First-principles data

melt-quenched amorphous Zn0.62In0.2Ga0.13Sn0.05O1.215 was studied in r2SCAN+rVV10 (remark: a learned potential made the glass; this method failed its lab check; its conductivities tend to be low), where its kAF (T = 100 K) equals 0.462 W/(m K), its kAF (T = 150 K) equals 0.593 W/(m K), its kAF (T = 200 K) equals 0.681 W/(m K), its kAF (T = 250 K) equals 0.740 W/(m K), its kAF (T = 400 K) equals 0.829 W/(m K) and its kAF (T = 500 K) equals 0.855 W/(m K).

Within r2SCAN+rVV10, melt-quenched amorphous Ge0.32Sb0.29Te0.29Se0.1 (remark: a learned potential made the glass; this method failed its lab check; its conductivities tend to be low) is found to have a kAF (T = 600 K) of 0.164 W/(m K).

amorphous Si63Al32Ca5 oxide was studied in r2SCAN+rVV10 (remark: a learned potential made the glass; this method failed its lab check; its conductivities tend to be low), where its kAF (T = 600 K) equals 1.09 W/(m K).

Within r2SCAN+rVV10, melt-quenched amorphous AlSiLaOxNy (Al:Si:La = 61:21:18, O:N = 60:40) (remark: a learned potential made the glass; this method failed its lab check; its conductivities tend to be low) is found to have a kAF (T = 100 K) of 0.396 W/(m K), a kAF (T = 150 K) of 0.615 W/(m K), a kAF (T = 200 K) of 0.781 W/(m K), a kAF (T = 250 K) of 0.903 W/(m K), a kAF (T = 400 K) of 1.11 W/(m K) and a kAF (T = 500 K) of 1.18 W/(m K).

melt-quenched amorphous Si-H-N (16 at.% H and 6 at.% N, balance Si, 2.285 g/cc) was studied in r2SCAN+rVV10 (remark: a learned potential made the glass; this method failed its lab check; its conductivities tend to be low), where its kAF (T = 100 K) equals 0.394 W/(m K), its kAF (T = 150 K) equals 0.516 W/(m K), its kAF (T = 200 K) equals 0.588 W/(m K), its kAF (T = 250 K) equals 0.632 W/(m K), its kAF (T = 400 K) equals 0.690 W/(m K) and its kAF (T = 500 K) equals 0.706 W/(m K).

melt-quenched amorphous Si0.74P0.26O2.13 was studied in r2SCAN+rVV10 (remark: a learned potential made the glass; the cells have voids; this method failed its lab check; its conductivities tend to be low), where its kAF (T = 600 K) equals 1.00 W/(m K).

non-crystalline Al2O3-SiO2-P2O5-Li2O (molar ratio 36.4:45:11.6:7) was studied in r2SCAN+rVV10 (remark: a learned potential made the glass; this method failed its lab check; its conductivities tend to be low), where its kAF (T = 600 K) equals 1.16 W/(m K).

melt-quenched amorphous Hf0.75Nb0.25O2.125 was studied in r2SCAN+rVV10 (remark: a learned potential made the glass; this method failed its lab check; its conductivities tend to be low), where its kAF (T = 600 K) equals 0.998 W/(m K).

melt-quenched amorphous HfLaZrOxNy (Hf:La:Zr = 50:39:11, O:N = 87:13) was studied in r2SCAN+rVV10 (remark: a learned potential made the glass; this method failed its lab check; its conductivities tend to be low), where its kAF (T = 600 K) equals 0.868 W/(m K).

Within r2SCAN+rVV10, melt-quenched amorphous Ge0.2Te0.58S0.22 (remark: a learned potential made the glass; this method failed its lab check; its conductivities tend to be low) is found to have a kAF (T = 100 K) of 0.118 W/(m K), a kAF (T = 150 K) of 0.123 W/(m K), a kAF (T = 200 K) of 0.125 W/(m K), a kAF (T = 250 K) of 0.126 W/(m K), a kAF (T = 400 K) of 0.127 W/(m K) and a kAF (T = 500 K) of 0.128 W/(m K).

melt-quenched amorphous Si0.54K0.3Na0.16O1.31 was studied in r2SCAN+rVV10 (remark: a learned potential made the glass; the cells have voids; this method failed its lab check; its conductivities tend to be low), where its kAF (T = 100 K) equals 0.362 W/(m K), its kAF (T = 150 K) equals 0.458 W/(m K), its kAF (T = 200 K) equals 0.520 W/(m K), its kAF (T = 250 K) equals 0.564 W/(m K), its kAF (T = 400 K) equals 0.643 W/(m K) and its kAF (T = 500 K) equals 0.673 W/(m K).

Within r2SCAN+rVV10, melt-quenched amorphous Si0.7Na0.3O1.55 (remark: a learned potential made the glass; this method failed its lab check; its conductivities tend to be low) is found to have a kAF (T = 100 K) of 0.437 W/(m K), a kAF (T = 150 K) of 0.590 W/(m K), a kAF (T = 200 K) of 0.694 W/(m K), a kAF (T = 250 K) of 0.768 W/(m K), a kAF (T = 400 K) of 0.899 W/(m K) and a kAF (T = 500 K) of 0.948 W/(m K).

Within r2SCAN+rVV10, melt-quenched amorphous SiYAlOxNy (Si:Y:Al = 58:37:5, O:N = 56:44) (remark: a learned potential made the glass; this method failed its lab check; its conductivities tend to be low) is found to have a kAF (T = 600 K) of 1.03 W/(m K).

Within r2SCAN+rVV10, melt-quenched amorphous Si-H (24 at.% H, balance Si, 2.041 g/cc) (remark: a learned potential made the glass; this method failed its lab check; its conductivities tend to be low) is found to have a kAF (T = 100 K) of 0.346 W/(m K), a kAF (T = 150 K) of 0.445 W/(m K), a kAF (T = 200 K) of 0.502 W/(m K), a kAF (T = 250 K) of 0.538 W/(m K), a kAF (T = 400 K) of 0.586 W/(m K) and a kAF (T = 500 K) of 0.599 W/(m K).

Within r2SCAN+rVV10, melt-quenched amorphous Ge0.2Si0.14Sb0.2Te0.46 (remark: a learned potential made the glass; this method failed its lab check; its conductivities tend to be low) is found to have a kAF (T = 100 K) of 0.126 W/(m K), a kAF (T = 150 K) of 0.131 W/(m K), a kAF (T = 200 K) of 0.133 W/(m K), a kAF (T = 250 K) of 0.134 W/(m K), a kAF (T = 400 K) of 0.136 W/(m K) and a kAF (T = 500 K) of 0.136 W/(m K).

amorphous Hf32La30Si22Al16 oxide was studied in r2SCAN+rVV10 (remark: a learned potential made the glass; this method failed its lab check; its conductivities tend to be low), where its kAF (T = 600 K) equals 0.793 W/(m K).

amorphous Hf46Si39La15 oxide was studied in r2SCAN+rVV10 (remark: a learned potential made the glass; this method failed its lab check; its conductivities tend to be low), where its kAF (T = 600 K) equals 0.709 W/(m K).

melt-quenched amorphous SiBaAlOxNy (Si:Ba:Al = 75:15:10, O:N = 84:16) was studied in r2SCAN+rVV10 (remark: a learned potential made the glass; the cells have voids; this method failed its lab check; its conductivities tend to be low), where its kAF (T = 600 K) equals 0.987 W/(m K).

Within r2SCAN+rVV10, melt-quenched amorphous Ge0.32As0.24Te0.44 (remark: a learned potential made the glass; this method failed its lab check; its conductivities tend to be low) is found to have a kAF (T = 600 K) of 0.151 W/(m K).

Within r2SCAN+rVV10, amorphous Si81Li12B7 oxide (remark: a learned potential made the glass; this method failed its lab check; its conductivities tend to be low) is found to have a kAF (T = 100 K) of 0.460 W/(m K), a kAF (T = 150 K) of 0.642 W/(m K), a kAF (T = 200 K) of 0.771 W/(m K), a kAF (T = 250 K) of 0.865 W/(m K), a kAF (T = 400 K) of 1.03 W/(m K) and a kAF (T = 500 K) of 1.10 W/(m K).

melt-quenched amorphous Ge0.22Sb0.22Te0.22Se0.34 was studied in r2SCAN+rVV10 (remark: a learned potential made the glass; this method failed its lab check; its conductivities tend to be low), where its kAF (T = 100 K) equals 0.143 W/(m K), its kAF (T = 150 K) equals 0.150 W/(m K), its kAF (T = 200 K) equals 0.153 W/(m K), its kAF (T = 250 K) equals 0.154 W/(m K), its kAF (T = 400 K) equals 0.156 W/(m K) and its kAF (T = 500 K) equals 0.156 W/(m K).

Within r2SCAN+rVV10, melt-quenched amorphous Al0.48Zr0.31La0.21O1.655 (remark: a learned potential made the glass; this method failed its lab check; its conductivities tend to be low) is found to have a kAF (T = 100 K) of 0.416 W/(m K), a kAF (T = 150 K) of 0.601 W/(m K), a kAF (T = 200 K) of 0.739 W/(m K), a kAF (T = 250 K) of 0.840 W/(m K), a kAF (T = 400 K) of 1.00 W/(m K) and a kAF (T = 500 K) of 1.06 W/(m K).

Within r2SCAN+rVV10, melt-quenched amorphous Ga0.3Si0.11Te0.59 (remark: a learned potential made the glass; this method failed its lab check; its conductivities tend to be low) is found to have a kAF (T = 600 K) of 0.143 W/(m K).

melt-quenched amorphous Si0.73Al0.15Na0.12O1.745 was studied in r2SCAN+rVV10 (remark: a learned potential made the glass; the cells have voids; this method failed its lab check; its conductivities tend to be low), where its kAF (T = 600 K) equals 1.07 W/(m K).